At the DFT-r2SCAN level, Y2ScFe9 (R-3m, #166) shows a net magnetic moment μ of 1.63 μB/atom.
According to mTASK, SnH8 (I-4m2, #119) (1 GPa) has an electron effective mass m* of 0.54 m_e.